With SG4, we obtain for a (100)-oriented surface of Cs2CuBrCl6 (I4/mmm) (3.7 Å slab) an electron affinity χ of 5.8 eV.
With r²SCAN, we obtain for Mg3CTe (Pm-3m) a V/N of 18 Å³/atom.